Simulation summary

Within derived from the RPA on formation and cohesion (on PBEsol's orbitals), chalcopyrite CuGaS2 is found to have a RPA-calculated energy of formation per atom of sulfur of -1.44 eV.
Within derived from the RPA on formation and cohesion (on PBEsol's orbitals), TlCu3S8 in R-3, No. 148 is found to have a RPA-calculated energy of formation per atom of sulfur of -0.19 eV.
Within derived from the RPA on formation and cohesion (on PBEsol's orbitals), BeGaBS4 in I-4, No. 82 is found to have a RPA-calculated energy of formation per atom of sulfur of -1.50 eV.
Within derived from the RPA on formation and cohesion (on PBEsol's orbitals), monoclinic Cu2SiS3 is found to have a RPA-calculated energy of formation per atom of sulfur of -1.12 eV.
Within derived from the RPA on formation and cohesion (on PBEsol's orbitals), Cu3AsS4 in I-42m is found to have a RPA-calculated energy of formation per atom of sulfur of -0.53 eV.